Calculated properties

OH-terminated amorphous SiO₂ (4.1 OH nm⁻²), band of the Si-O stretch of O bonded to Hf and Si (mixed with the Hf-O stretch of O bonded to Hf and Si; one mode per cell) at the reacting site before the step O-H* + O-HfI3* → (O)2HfI2* + HI (earlier: HfI4 binds at O-H and loses I as HI), 1.5 nm² supercell by rev-vdW-DF2 (remark: such values missed their lab check in r2SCAN+rVV10; one small patch, and a learned potential made the glass) -> wave number (harmonic) 1035 1/cm